First-principles data

Cd₂Sc₃InO₈ (R3̄m) ((0001) plane strained biaxially by -1.2%) was studied in PBEsol (remark: without LO-TO splitting), where its highest-frequency Γ mode without LO–TO splitting equals 624 cm⁻¹.
Within r²SCAN, BaLaO₂Cl (P4mm) (remark: without LO-TO splitting) is found to have a highest-frequency Γ mode without LO–TO splitting of 394 cm⁻¹.
ZrZnPb2 (P4/mmm) (at 1.5 GPa) was studied in r²SCAN, where its lowest q = 0 optical phonon frequency ν_opt (minus sign if imaginary) equals 56.04 cm⁻¹.
HfZrTa₂Si₂ (I4mm) was studied in r2SCAN+SOC, where its formation energy per atom equals -0.73 eV per atom.
Cd₂HgZn₃S₆ (P3m1) ((101̄0) plane strained biaxially by +2%, remaining dimensions unchanged) was studied in HSEsol+SOC, where its calculated smallest valence-to-conduction band gap at the same k-point equals 1.569 eV.
MnNb (Pm3̄m) was studied in LDA, where its density of states N(E) averaged over approximately EF ± 0.2 eV equals 0.366 states/eV per atom, its average Fermi velocity equals 5.960 10⁵ m/s, its G_VRH equals 93.56 GPa, its polycrystalline Young's modulus (Hill) equals 250.2 GPa, its elastic modulus C11 equals 477.2 GPa and its elastic modulus C12 equals 146.0 GPa.
Within PET-OMAD-S+D3(BJ) (machine-learned potential), ZnSb₂S (R3m) is found to have a formation energy per atom of -0.23 eV per atom.
Al₄ZnGa (P4/mmm) (lattice parameters set to Mg₄ZnGa values) was studied in PBEsol, where its ρ × λ parallel to the c axis equals 6.228 10⁻¹⁶ Ω m².
Within HSE06, digallium trisulfide (R3̄c) is found to have a calculated smallest valence-to-conduction band gap at the same k-point of 1.744 eV. Measurements on Ga2S3 (Cc) find a band gap of 3.4 eV.
Within r2SCAN+rVV10, MnGa (Pm3̄m) is found to have a V/N of 14.1 Å^3/atom.
Within B1WC, Mg2CdZnS4 (R3m) is found to have a calculated energy band gap of 2.03 eV.
Sr4BaTe5 (I4/mmm) was studied in r²SCAN, where its electron band mass equals 0.38 m_0.
Cs₂PbSe₂O₈ (R3̄m) was studied in LDA (remark: without LO-TO splitting), where its highest-frequency Γ mode without LO–TO splitting equals 882 cm⁻¹.
BaSr₃SbBr₅ (Imm2) ((010) plane strained biaxially by -0.8%) was studied in r²SCAN, where its lowest q = 0 optical phonon frequency ν_opt (minus sign if imaginary) equals 38.26 cm⁻¹, its average electronic part of the relative permittivity equals 3.886 and its n∞ (orientational average) equals 1.971.
Within PET-OMat-S (machine-learned potential), Ru₄NiPd₃Si₄ (I4̄2m) (remark: doubtful: the cell is unstable against strain in DFT) is found to have a bulk modulus B0 of 185 GPa.
Cu₂GaBS₄ (I4̄) ([100] axis strained uniaxially by +4.5%) was studied in r²SCAN, where its V/N equals 16.5 Å^3/atom.
SrPtGa2Si (I4mm) was studied in r²SCAN, where its V/N equals 19.8 Å^3/atom.
MgNi₃S₄ (P4̄3m) (applied [001]–[110] shear of +1.5%) was studied in r2SCAN+rVV10, where its density of states N(E) averaged over approximately EF ± 0.2 eV equals 0.776 states/eV per atom, its strain energy per atom equals 0.306 meV atom⁻¹ and its τ equals 0.382 GPa.
ZnTaPt₂ (Pmm2) was studied in r²SCAN, where its mass density equals 17.04 g/cm^3, its ⟨dNN⟩ equals 2.725 Å, its lattice constant a equals 2.774 Å, its lattice parameter b equals 4.618 Å, its c lattice constant equals 4.842 Å and its average Zn-site bond length (12 nearest neighbors) equals 2.799 Å.
Ba₄MgS₅ (R3̄m) (lattice parameters set to Ba₄MgSe₅ values) was studied in PBEsol (remark: without LO-TO splitting), where its highest-frequency Γ mode without LO–TO splitting equals 259 cm⁻¹.
KTaN₂ (I4̄2d) was studied in PBEsol, where its hole effective mass (harmonic mean over directions) equals 0.951 m_0, its G_VRH equals 28.85 GPa, its polycrystalline Young's modulus (Hill) equals 74.14 GPa, its elastic modulus C11 equals 114.3 GPa and its elastic modulus C12 equals 24.62 GPa.
PbCdSn₂Te₃Se (Pmmm) was studied in r²SCAN, where its V/N equals 30.6 Å^3/atom.
Zr2CuAl (I4/mmm) was studied in PET-MAD-S 1.6 (machine-learned potential), where its formation energy per atom equals -0.29 eV per atom.
Within TASK, In₂GaP₃ (I4̄m2) is found to have a calculated smallest valence-to-conduction band gap at the same k-point of 1.926 eV.